DFT results

[DFT (r2SCAN)] La₂B₄O₉ (P1̄), (101̄) facet: surface energy = 0.78 J/m²
[DFT (r2SCAN)] Li₂B₂S₅ (Cmcm), (111) facet: surface energy = 0.12 J/m²
[r2SCAN+rVV10] Mg₂OsH₄ (magnesium osmium hydride) (Cmcm), (110) facet: surface energy = 0.78 J/m²
[DFT (r2SCAN)] Ti₆IrGa intermetallic (Pm3̄), (321) facet: surface energy = 2.09 J/m²
[r2SCAN+rVV10] ScRhTe (scandium rhodium telluride) (F4̄3m), (100) facet: surface energy = 1.40 J/m²
[DFT (r2SCAN)] TbSc₂ intermetallic (R3̄m), (0001) facet: surface energy = 1.12 J/m²
[DFT (r2SCAN)] Mn2Pd3 (Cmmm), (100) surface: surface energy = 1.74 J/m²
[DFT (r2SCAN)] BaIn₂ intermetallic (Imma), (011) facet: surface energy = 0.48 J/m²
[DFT (r2SCAN)] delta′-SrSiO3 (P21/c), (011) surface: surface energy = 0.93 J/m²
[r2SCAN+rVV10] In₂AlSb₃ (indium aluminum antimonide) (I4̄m2), (001) facet: surface energy = 0.73 J/m²
[DFT (r2SCAN)] FeGa intermetallic (R3̄m), (101̄0) facet: surface energy = 1.57 J/m²
[DFT (r2SCAN)] MnNiSi2 (P21), (100) surface: surface energy = 1.67 J/m²
[r2SCAN+rVV10] Al₂CS (I4̄2d), (102) facet: surface energy = 1.82 J/m²
[DFT (r2SCAN)] LiAu₂Cd intermetallic (I4̄m2), (110) facet: surface energy = 0.89 J/m²
[DFT (r2SCAN)] Co2MnSn (F-43m), (100) surface: surface energy = 1.21 J/m²
[DFT (r2SCAN)] Mn3Al10 (P63/mmc), (10-12) surface: surface energy = 1.48 J/m²